According to LAK on r2SCAN geometries, an O atom (bonded to 2 In and 2 Ga at 1.90 to 2.33 Å) in amorphous InGaZnO_x (In/Ga/Zn molar ratio 4/1/1) (defect-free, quenched sample 4) (remark: such values missed their lab check; a learned potential made the glass) has a ¹⁷O quadrupole coupling constant (C_Q) of -2.30 MHz.
At the r2SCAN level, an In atom (bonded to 6 O; 3.51 Å from the defect) at interstitial H (charge -1; as a hydroxyl; nearest metals In at 2.6 Å, In at 2.7 Å, In at 2.8 Å, In at 2.8 Å and In at 3.1 Å) in amorphous In2O3 (remark: such values missed their lab check, which had only other elements; a learned potential made the glass; it may ionize in a larger cell; metals trap two of the electrons, and in HSE06 such forms are almost never as stable as charge +1; includes a lasting rearrangement of the glass) shows a ¹¹⁵In quadrupolar coupling constant C_Q of 203 MHz and an electric field gradient asymmetry parameter of 0.57.
According to HSE06 on r2SCAN+rVV10 geometries, a free-standing HfO2 slab (parent phase: antipolar orthorhombic Pbca, orientation: (100), cation layers: 6) (indexed on a 10.0 × 5.2 × 5.0 Å cell, with 2 × (O added as a peroxide) on each face per 26 Å² cell) (remark: not checked against measurements; the k-mesh can miss a band edge) has an EA (bulk band edge, higher-vacuum-level surface) of 4.55 eV and an electron affinity χ of the lower-E_vac face, referenced to the bulk conduction band minimum of 3.08 eV.
According to r2SCAN+rVV10, a free-standing (001) slab of polar orthorhombic (Pca21) ZrO2 with 6 cation layers (polar axis c, at +1.5% biaxial strain, with 1 × (OH⁻ added on the positive face and H⁺ added on the negative face) per 27 Å² cell) (remark: not checked against measurements; sensitive to the arrangement of H; the k-mesh can miss a band edge) has an ionization energy I at the face with positive polarization charge of 6.59 eV, an ionization energy of the negative polar surface of 6.37 eV, an electron affinity χ of the positively poled surface of 2.71 eV, a P− surface electron affinity of 2.50 eV and a calculated Eg (counting any surface states) of 3.88 eV.
According to r2SCAN+rVV10, the reaction Al-O + NH3 → Al-NH2 + H-O of one molecule with one Al-O bond in HfAl2O5 in non-crystalline form (at one 1.82 Å bond picked as typical, with the attacked Al bonded to 5 O, and the leaving O to 3 Al at angles of 98° and 132° to the bond, at the transition state) (remark: a learned potential made the glass; other bonds change too; the attacked bond doesn't fully break) has a partial charge of the attacked aluminum from Bader analysis of 2.51 e, a q_Bader(leaving O) of -1.57 e, a Bader charge on the N atom of the molecule of -1.50 e and a QTAIM charge of the transferred H atom of 0.54 e.
According to PBEsol, (110) cleavage through a layer of substitutional Pd on Fe sites in iron (Im-3m) (4.55 Pd per nm² or 1 per 4 primitive cells of the plane, neutral cell, cut between atomic planes 1.97 Å apart) has an unrelaxed separation energy at an opening displacement of 2.2 Å of 4.711 J/m2 and a decohesion energy for complete rigid separation of 5.139 J/m2.
At the ωB97X-D3(BJ) level, the gas-phase pre-insertion complex of RuOF4 and SiH2 leading to RuO(SiH2F)F3 (singlet) (remark: spin-contaminated) shows a r_Ru–F (bond cleaved in the reaction) of 2.24 angstrom, a Mayer bond order of the Ru–F bond broken in the reaction of 0.21, a r(Ru–Si) for the bond made in the reaction of 3.42 angstrom, a Ru-Si Mayer bond order (bond formed by the reaction) of 0.00, a r(Si–F) for the bond made in the reaction of 1.67 angstrom and a Si-F Mayer bond order (bond formed by the reaction) of 0.84.
According to RPBE//r2SCAN+rVV10, the ligand transfer F* + Al(CH3)3 → CH3* + AlF(CH3)2, which hands CH3 to a top Al atom (originally bonded to 5 F) on amorphous AlF3 (a-AlF3) (1.39 nm² cell) (remark: r2SCAN+rVV10 missed its lab check on barriers; a higher saddle may lie on the way; one site of one small amorphous model) has an energy barrier from the adsorbed state of 0.20 eV, an ETS relative to the separated reactants of 0.02 eV, a reverse activation barrier relative to the adsorbed products of 0.73 eV and an overall energy barrier, desorption included (largest energy rise from any state to any later state) of 0.46 eV.